First-principles data

[r²SCAN] Si (space group #227), interstitial Pd at the perfect 60° dislocation, Burgers vector 1/2⟨110⟩, line along ⟨110⟩, glide plane (111), core structure: glide set, with a 5/7 ring and its core atoms paired along the line, one defect per 15.4 Å of line: Pd nearest-neighbour distance at the dislocation core (q = 0) = 2.33 angstrom, Loewdin partial charge of the palladium atom at the dislocation core, for overall defect charge 0 = 0.33 e, distance r from the core center, most stable site, charge state 0 = 1.7 angstrom, excess Voronoi volume, in the undecorated dislocation core, of the lowest-energy site for defect charge 0 = 3.6 %
[GGA-PBEsol] Nb (space group #229), Pd on Nb's site at the 1/2⟨111⟩ edge dislocation, dislocation with b = 1/2⟨111⟩ lying along ⟨112⟩ in the (110) slip plane, defect–image distance 8.0 Å along the line: dNN(Pd) in the bulk = 2.83 angstrom, q_Löwdin(Pd), bulk = 0.33 e